| Compound | Case | Method | Remark | Number of contacts from film Hf to electrode Ir, normalized by interface area [per nm²] | Shortest contact distance between film Hf and electrode Ir atoms [Å] | Mean contact distance d(Hf_film–Ir_electrode) [Å] |
|---|---|---|---|---|---|---|
| a shorted capacitor of polar (Pca21) Hf0.5Zr0.5O2 (001) between O-ended IrO2(100) electrodes | 6 cation planes thick, ordered alloy, rutile IrO2 strained to fit the film, abrupt single-domain model, polarization counted from cubic fluorite, polarity named as it started, at the interface that the polarization points away from | r²SCAN+rVV10 | not checked against measurements; the film distorted out of its phase; the film reconstructed here | 6.3 | 3.02 | 3.19 |